gallium nitride (GaN) [P6$_{3}$mc, No. 186] (wurtzite phase, (0001) biaxial tension, equal in-plane strains, zero stress normal to the plane) was studied in RPBE, where its mean in-plane true stress (at 0.8% biaxial strain) equals 2.95 GPa, its mean in-plane true stress (at 2% biaxial strain) equals 6.97 GPa, its mean in-plane true stress (at 4% biaxial strain) equals 12.7 GPa, its mean in-plane true stress (at 6% biaxial strain) equals 17.4 GPa, its mean in-plane true stress (at 8% biaxial strain) equals 21.0 GPa and its mean in-plane true stress (at 10% biaxial strain) equals 23.7 GPa.